First-principles data

## Heusler LuPd₂In
DFT-PBE results
bulk modulus K: 110 GPa

## GdIrSn (space group P-62m)
DFT-r2SCAN results
bulk modulus K: 126 GPa

## PbPtTe (space group Pca21)
r2SCAN+rVV10 results
bulk modulus K: 99 GPa

## CaCo₂O₄ (space group Pm)
r2SCAN+rVV10 results
bulk modulus K: 165 GPa